According to DFT (r2SCAN), Mg2CoZnCu2 in C2/m has a mean Zn–neighbor distance (6 nearest neighbors) of 2.434 Å and a mean Cu–neighbor distance (6 nearest neighbors) of 2.462 Å.
At the hybrid DFT (HSE06) level, monoclinic Mg<sub>3</sub>ZnHg<sub>2</sub>O<sub>6</sub> (magnesium zinc mercury oxide) in Pm shows a mean Zn–neighbor distance (6 nearest neighbors) of 2.144 Å and a mean Mg–neighbor distance (6 nearest neighbors) of 2.123 Å.